Calculations on HfWS2Se2 (space group C2/m) (on the lattice of HfTiS2Se2) with vdW-DF-cx yield a mean density of states in a window of roughly ±0.2 eV centred on E_F of 0.665 states/eV per atom.

With r2SCAN, we obtain for tetragonal Bi2AsN (space group P4/mmm) (on the lattice of Y2AsN) a mean density of states in a window of roughly ±0.2 eV centred on E_F of 0.220 states/eV per atom and a Fermi-surface average of v_F of 6.156 10⁵ m/s.

Calculations on tetragonal La3Ni2Au (space group P4/mmm) with PBEsol yield a mean density of states in a window of roughly ±0.2 eV centred on E_F of 0.990 states/eV per atom, a Voigt–Reuss–Hill shear modulus of 12.91 GPa, a VRH Young's modulus of 36.53 GPa, an elastic stiffness c11 of 97.70 GPa, an elastic stiffness c12 of 53.80 GPa and an elastic stiffness c13 of 59.25 GPa.

With BEEF-vdW, we obtain for tetragonal Ti3Si (space group I4/mmm) a mean density of states in a window of roughly ±0.2 eV centred on E_F of 0.968 states/eV per atom and a Fermi-surface average of v_F of 2.487 10⁵ m/s.